Simulation summary

GGA-PBEsol gives the band of the O-H stretch of weakly hydrogen-bonded OH bonded to Ga (one mode per cell) at the reacting site before the step O-SiH2(NHtBu)* + H2O → O-SiH2(OH)* + tBuNH2 (earlier: SiH2(NHtBu)2 binds at O-H and loses NHtBu as tBuNH2) on amorphous InGaZnO4 with 6.9 OH/nm² (A_cell = 1.2 nm²) (remark: one small patch, and a learned potential made the glass) an avg. bond length (stretching bonds) of 0.973 Å.